At the r2SCAN with semicore states level, an O atom (bonded to 2 In and 2 Zn at 1.96 to 2.33 Å) in amorphous InGaZnO4 (cooled at 3 K/ps) (defect-free, quenched sample 3) (remark: such values missed their lab check; a learned potential made the glass; the sign means little, as η is near 1) shows a ¹⁷O C_Q of -2.24 MHz.
According to LAK on r2SCAN geometries, an O atom (bonded to 2 In and 2 Ga at 1.99 to 2.17 Å) in non-crystalline In–Ga–Zn oxide with [In]:[Ga]:[Zn] = 2:1:1 (quenched, defect-free, sample ID 2) (remark: such values missed their lab check; a learned potential made the glass) has a ¹⁷O C_Q of 1.88 MHz.
At the r²SCAN level, an O atom (bonded to 2 Ga and 1 Zn; 3.01 Å from the defect) at an O vacancy holding two H (charge +2; as one H on metal and a hydroxyl; the missing O was bonded to 1 Ga and 3 Zn; nearest metals Ga at 1.8 Å, Zn at 2.1 Å, Zn at 2.3 Å, Zn at 2.8 Å and Zn at 3.3 Å) in amorphous In-Ga-Zn oxide (In:Ga:Zn = 1:3:6) (remark: such values missed their lab check; a learned potential made the glass; the structure isn't a minimum in HSE06) shows a ¹⁷O C_Q of 5.59 MHz and a η (EFG) of 0.44.
According to HSE06 on r2SCAN geometries, an O atom (bonded to 3 In and 1 Zn; 3.74 Å from the defect) at an O vacancy holding one H (charge +1; as H on metal; the missing O was bonded to 3 In and 1 Zn; nearest metals Zn at 2.0 Å, In at 2.1 Å, In at 2.2 Å, In at 2.7 Å and Zn at 2.8 Å) in amorphous In-Zn-O with In:Zn = 1:3 (remark: such values missed their lab check; a learned potential made the glass) has a ¹⁷O C_Q of -1.68 MHz.
At the LAK on r2SCAN geometries level, an O atom (bonded to 2 In and 2 Zn at 2.03 to 2.34 Å) in amorphous In-Zn-O with In:Zn = 1:1 (quenched, defect-free, sample ID 2) (remark: such values missed their lab check; a learned potential made the glass) shows a ¹⁷O C_Q of 3.97 MHz.
At the LAK on r2SCAN geometries level, an O atom (bonded to 1 Ga and 3 Zn at 1.91 to 2.02 Å) in amorphous In-Ga-Zn oxide (In:Ga:Zn = 3:1:2) (defect-free, quenched sample 1) (remark: such values missed their lab check; a learned potential made the glass) shows a ¹⁷O C_Q of -1.86 MHz.
According to r²SCAN, an O atom (bonded to 3 Ga; 2.18 Å from the defect) at an O vacancy holding two H (charge 0; as two H on metals; the missing O was bonded to 3 Ga; nearest metals Ga at 2.0 Å, Ga at 2.0 Å, Ga at 2.5 Å, Ga at 3.2 Å and Ga at 3.6 Å) in amorphous In-Ga-O with In:Ga = 1:5 (remark: such values missed their lab check; a learned potential made the glass) has a ¹⁷O C_Q of 7.64 MHz and a η (EFG) of 0.19.
At the HSE06 on r2SCAN geometries level, an O atom (bonded to 1 Ga and 2 Zn; 3.86 Å from the defect) at interstitial H (charge +1; as a hydroxyl; nearest metals Zn at 2.4 Å, Zn at 2.4 Å, Zn at 2.6 Å, Zn at 2.8 Å and Zn at 2.8 Å) in amorphous Ga-Zn-O with Ga:Zn = 1:5 (remark: such values missed their lab check; a learned potential made the glass; includes a lasting rearrangement of the glass) shows a ¹⁷O C_Q of -2.69 MHz.